Calculated properties

Within hybrid DFT (HSE06), Zr substituting for Ta in TaVPd6 (space group P4/mmm) (1 in 4) (remark: doubtful: the average over energy may be far from the value at the Fermi level itself, and can even change the other way) is found to have a near-EF spin polarization of 47.82 %. The (110) surface of CrMnRuSb (space group F-43m) (8.6 Å film) was studied in DFT-PBEsol (remark: doubtful: the cells may be in different spin or electronic states, so their differences needn't come from the stated change), where its near-EF spin polarization equals 43.46 %. LiSr4Fe3O12 (space group Im-3m) was studied in DFT-PBEsol (remark: doubtful), where its near-EF spin polarization equals 13.30 %. The (11-20) surface of NiCu5 (space group P-3m1) (3.8 Å film) was studied in DFT (r2SCAN), where its near-EF spin polarization equals -25.72 % and its max. atomic spin moment ms equals 0.726 μB. The (010) surface of FeNi5 (space group Cmmm) (10.4 Å film) was studied in DFT-PBEsol (remark: doubtful), where its near-EF spin polarization equals -69.21 %. A Nb-for-vanadium substitution (Nb_{V}) in a sheet of VSe5 (1 in 6) was studied in DFT (r2SCAN), where its near-EF spin polarization equals 15.49 %, its total spin moment per cell equals 4.088 μB and its max. atomic spin moment ms equals 1.307 μB. Within hybrid DFT (HSE06), the (100) surface of Ca2CuFeO3Se (space group P4/nmm) (5.7 Å film) (remark: doubtful) is found to have a near-EF spin polarization of -74.30 %. Within DFT (r2SCAN), the neutral Cu interstitial (Cu_{i}) in Ba3Hf2VO9 (space group P-3m1) (30-atom cell) is found to have a near-EF spin polarization of 89.55 %, a total spin moment per cell of 3 μB and a max. atomic spin moment ms of 1.514 μB. Within DFT-PBEsol, FeCo4Ga3 (space group R-3m) (remark: doubtful: the average over energy may be far from the value at the Fermi level itself, and can even change the other way) is found to have a near-EF spin polarization of 3.55 %. A Ge-for-Pd substitution (Ge_{Pd}) in L12 VPd3 (1 in 24) was studied in HISS, where its near-EF spin polarization equals 18.20 % and its max. atomic spin moment ms equals 2.077 μB. The (110) surface of FePt5 (space group P4/mmm) (7.7 Å film) was studied in DFT (LDA), where its near-EF spin polarization equals -6.14 % and its max. atomic spin moment ms equals 3.161 μB. The (010) surface of TiMn2Pt3 (space group Cmmm) (5.9 Å film) was studied in DFT (LDA) (remark: not the ground state), where its near-EF spin polarization equals -49.41 % and its max. atomic spin moment ms equals 4.281 μB. Within r2SCAN+rVV10, a neutral Hf vacancy (VHf) (site 1 of 2) in Hf3MnN (space group Cmcm) (30-atom cell) is found to have a near-EF spin polarization of -18.30 %, a total spin moment per cell of 14.85 μB and a max. atomic spin moment ms of 3.427 μB. Within DFT-PBEsol, a Si-for-Al substitution (SiAl) (site 1 of 4) in NiCu5Al4 (space group P3m1) (6.25% Si) is found to have a near-EF spin polarization of -7.40 % and a max. atomic spin moment ms of 0.173 μB. A Hf-for-Ti substitution (HfTi) in Ti2Co3Ni (space group R-3m) (1 in 8) was studied in MVS, where its near-EF spin polarization equals -34.59 %, its total spin moment per cell equals 12.24 μB and its max. atomic spin moment ms equals 1.633 μB. Within DFT-PBEsol, a neutral Ni antisite on the Rh site (NiRh) (next to 8 Ni and 4 Rh) in Rh3Ni2 (space group I4/mmm) (25-atom cell) is found to have a near-EF spin polarization of -3.81 %, a total spin moment per cell of 2.534 μB and a max. atomic spin moment ms of 0.377 μB.